First-principles data

- missing O atom near the interface of noncrystalline Al₂O₃ with the β-Ga₂O₃(2̄01) surface, layer: amorphous Al₂O₃, distance from interface 2: 1.9 Å, bonded atoms: 3 Al: HSE06 hybrid DFT (remark: one site in one model; a metastable level; this method missed its lab check) transition level above valence band of β-Ga2O3 (+1/0) 3.98 eV, transition level below conduction band of β-Ga2O3 (+1/0) 0.22 eV, transition level above valence band of amorphous Al2O3 (+1/0) 3.26 eV, transition level below conduction band of amorphous Al2O3 (+1/0) 2.17 eV